{"formula": "rhombohedral CoRhF6(11-20) slab", "sg": "R-3", "case": "12.4 Å thick", "xc": "r²SCAN", "electron affinity [eV]": 7.7}
{"formula": "orthorhombic InAlTe3", "sg": "Cmc21", "xc": "rVV10", "energy of formation [eV/atom]": -0.3}